Sc2Ni (No. 189) | r2SCAN meta-GGA | absorption cross section per unit volume of a small sphere in water from 400 to 700 nm: 13 μm²/μm³ | absorption cross section per unit volume of a small sphere in water from 700 to 1350 nm: 6.7 μm²/μm³
Yb2Pd3Ga9 (No. 15) | r2SCAN meta-GGA | absorption cross section per unit volume of a small sphere in water from 400 to 700 nm: 10 μm²/μm³ | absorption cross section per unit volume of a small sphere in water from 700 to 1350 nm: 3.2 μm²/μm³
Sn4As3P (No. 123) | r2SCAN meta-GGA | absorption cross section per unit volume of a small sphere in water from 400 to 700 nm: 7.0 μm²/μm³ | absorption cross section per unit volume of a small sphere in water from 700 to 1350 nm: 4.7 μm²/μm³
YPtGa2 (No. 63) | r2SCAN meta-GGA | absorption cross section per unit volume of a small sphere in water from 400 to 700 nm: 15 μm²/μm³ | absorption cross section per unit volume of a small sphere in water from 700 to 1350 nm: 5.8 μm²/μm³
Ca2Au3Ga (Fmmm) | r2SCAN meta-GGA | absorption cross section per unit volume of a small sphere in water from 400 to 700 nm: 26 μm²/μm³ | absorption cross section per unit volume of a small sphere in water from 700 to 1350 nm: 9.9 μm²/μm³
ScCu4 (No. 87) | r2SCAN meta-GGA | absorption cross section per unit volume of a small sphere in water from 400 to 700 nm: 16 μm²/μm³ | absorption cross section per unit volume of a small sphere in water from 700 to 1350 nm: 3.7 μm²/μm³
Mg2FeRh3 (P4/mmm) | r2SCAN meta-GGA | absorption cross section per unit volume of a small sphere in water from 400 to 700 nm: 15 μm²/μm³ | absorption cross section per unit volume of a small sphere in water from 700 to 1350 nm: 5.2 μm²/μm³
Zr2Pt (I4/mcm) | r2SCAN meta-GGA | absorption cross section per unit volume of a small sphere in water from 400 to 700 nm: 15 μm²/μm³ | absorption cross section per unit volume of a small sphere in water from 700 to 1350 nm: 4.3 μm²/μm³
LiLa2Ir4Ge3 (P-4m2) | r2SCAN meta-GGA | absorption cross section per unit volume of a small sphere in water from 400 to 700 nm: 13 μm²/μm³ | absorption cross section per unit volume of a small sphere in water from 700 to 1350 nm: 5.2 μm²/μm³
Sc2Ru2Ga (No. 71) | r2SCAN meta-GGA | absorption cross section per unit volume of a small sphere in water from 400 to 700 nm: 13 μm²/μm³ | absorption cross section per unit volume of a small sphere in water from 700 to 1350 nm: 4.6 μm²/μm³
Nb2Pd3Cu (No. 123) | r2SCAN meta-GGA | absorption cross section per unit volume of a small sphere in water from 400 to 700 nm: 14 μm²/μm³ | absorption cross section per unit volume of a small sphere in water from 700 to 1350 nm: 3.6 μm²/μm³
NiCu3 (No. 123) | r2SCAN meta-GGA | absorption cross section per unit volume of a small sphere in water from 400 to 700 nm: 20 μm²/μm³ | absorption cross section per unit volume of a small sphere in water from 700 to 1350 nm: 4.0 μm²/μm³
ErZnSn2 (No. 129) | r2SCAN meta-GGA | absorption cross section per unit volume of a small sphere in water from 400 to 700 nm: 11 μm²/μm³ | absorption cross section per unit volume of a small sphere in water from 700 to 1350 nm: 6.1 μm²/μm³
NiPd2Zn3 (No. 123) | r2SCAN meta-GGA | absorption cross section per unit volume of a small sphere in water from 400 to 700 nm: 24 μm²/μm³ | absorption cross section per unit volume of a small sphere in water from 700 to 1350 nm: 5.4 μm²/μm³
CaZn2In (No. 51) | r2SCAN meta-GGA | absorption cross section per unit volume of a small sphere in water from 400 to 700 nm: 14 μm²/μm³ | absorption cross section per unit volume of a small sphere in water from 700 to 1350 nm: 4.1 μm²/μm³
Ca3Mg7Zn4 (No. 12) | r2SCAN meta-GGA | absorption cross section per unit volume of a small sphere in water from 400 to 700 nm: 20 μm²/μm³ | absorption cross section per unit volume of a small sphere in water from 700 to 1350 nm: 2.5 μm²/μm³